{"compound": "the reaction NH2N* → NH2* + N* on Ir(111)", "method": "rev-vdW-DF2", "remark": "not checked against measurements", "reaction energy at infinite separation of the adsorbed species [eV]": -1.06}